{"formula": "YSc2Al2N5", "sg": "R3m, no. 160", "xc": "DFT (r2SCAN)", "ΔHf [eV per atom]": -1.69}
{"formula": "V6Ni16Ge7", "sg": "Fm-3m", "xc": "DFT-PBE", "ΔHf [eV per atom]": -0.24}
{"formula": "W2SnGeO8", "sg": "Cmm2, no. 35", "xc": "DFT (LDA)", "remark": "doubtful: it includes the strain energy of another functional's geometry", "ΔHf [eV per atom]": -2.19}
{"formula": "TaAs2", "sg": "C2/m, no. 12", "xc": "DFT-PBE", "ΔHf [eV per atom]": -0.47}
{"formula": "ReMoS2Se2", "sg": "P-6m2, no. 187", "xc": "DFT (r2SCAN)", "remark": "doubtful: it includes the strain energy of another functional's geometry", "ΔHf [eV per atom]": -0.53}
{"formula": "Ce2Sb", "sg": "I4/mmm, no. 139", "xc": "MACE-MPA-0 (machine-learned potential)", "ΔHf [eV per atom]": -0.74}
{"formula": "In3As2Sb", "sg": "P1", "xc": "DFT (r2SCAN)", "ΔHf [eV per atom]": -0.32}
{"formula": "Cu3Au-type MnPd3", "xc": "MACE-MPA-0 (machine-learned potential)", "ΔHf [eV per atom]": -0.26}
{"formula": "CaRhO2S", "sg": "P4/mmm", "xc": "MACE-MPA-0 (machine-learned potential)", "ΔHf [eV per atom]": -1.16}
{"formula": "pyrite-type PdS2", "sg": "Pa-3", "xc": "DFT-PBEsol", "remark": "doubtful: it includes the strain energy of another functional's geometry", "ΔHf [eV per atom]": -0.32, "lab value": "PdS2 (Pbca): formation enthalpy -81.2 kJ/mol (298 K)"}
{"formula": "Sr3Zr2HfO9", "sg": "P4/mmm, no. 123", "xc": "SevenNet-l3i5 (machine-learned potential)", "ΔHf [eV per atom]": -3.25}
{"formula": "Fe2PtNi2", "sg": "I4mm", "xc": "PET-OMat-S (machine-learned potential)", "ΔHf [eV per atom]": -0.09}
{"formula": "TlGaTe2", "sg": "I4/mcm, no. 140", "xc": "DFT-PBEsol", "ΔHf [eV per atom]": -0.04}
{"formula": "LaPt2GePb", "sg": "Pmm2, no. 25", "xc": "DFT (LDA)", "remark": "doubtful: it includes the strain energy of another functional's geometry", "ΔHf [eV per atom]": -0.72}
{"formula": "Hf2MoN3", "sg": "P-3m1, no. 164", "xc": "DFT-PBE", "ΔHf [eV per atom]": -1.19}
{"formula": "SrHfH6", "sg": "C2/m", "xc": "DFT-PBEsol", "remark": "doubtful: it includes the strain energy of another functional's geometry", "ΔHf [eV per atom]": -0.40}
{"formula": "TiCo3Al2", "sg": "P-3m1, no. 164", "xc": "DFT-PBE", "remark": "doubtful: it includes the strain energy of another functional's geometry", "ΔHf [eV per atom]": -0.56}
{"formula": "Pb2FeNbO6", "sg": "Pmm2, no. 25", "xc": "DFT-PBE", "ΔHf [eV per atom]": -1.73}
{"formula": "LaMoP3", "sg": "Ama2", "xc": "DFT-PBE", "remark": "doubtful: it relaxed to a cell whose proportions differ from the given one's by over 8%", "ΔHf [eV per atom]": -0.45}
{"formula": "Ge2NF", "sg": "Pmn21", "xc": "DFT (LDA)", "ΔHf [eV per atom]": -0.82}
{"formula": "NaLaTi2O6", "sg": "Imm2, no. 44", "xc": "DFT (r2SCAN)", "ΔHf [eV per atom]": -3.37}
{"formula": "In2GaSe4", "sg": "P3m1, no. 156", "xc": "vdW-DF-C09", "ΔHf [eV per atom]": -0.47}
{"formula": "PbGeAs2", "sg": "R3m, no. 160", "xc": "revPBE+D3(BJ)", "ΔHf [eV per atom]": 0.20}
{"formula": "Cd2Hg2Se3Te", "sg": "Pm", "xc": "DFT (r2SCAN)", "remark": "doubtful: it includes the strain energy of another functional's geometry", "ΔHf [eV per atom]": -0.47}